Calculated properties

compound  space group  system  theory  remark  As 3d BE shift vs. pristine crystal [eV]  initial-state As 3d binding-energy shift with respect to the pristine crystal [eV]  ΔE$_B$(As 3d) due to final-state effects (vs. the pristine host) [eV]
zinc-blende GaAs  F-43m  As on Ga's site next to interstitial H, charge +1, atom: As with 1 H at 1.53 Å, 3 Ga at 2.45 to 2.46 Å and 1 As at 3.05 Å, 1.5 Å from the defect  r2SCAN ΔSCF  such values missed their lab check; one k-point can split like atoms by about 0.3 eV  0.33  0.19  0.14